{"formula": "bismuth in place of an tungsten atom in amorphous W39Si23N38", "case": "arithmetic mean over sites", "xc": "DFT (r2SCAN)", "remark": "not checked against measurements; a learned potential made the glass; some hops end in hardly any well; sites were chosen for an easy hop of the host's atom", "migration energy for exchange with a neighbouring W vacancy [eV]": 1.45}
{"formula": "indium in place of an tungsten atom in amorphous Ru46W28N26", "case": "arithmetic mean over sites", "xc": "PBEsol on r2SCAN geometries", "remark": "not checked against measurements; a learned potential made the glass; some hops end in hardly any well; only 2 sites gave a value; sites were chosen for an easy hop of the host's atom", "migration energy for exchange with a neighbouring W vacancy [eV]": 1.75}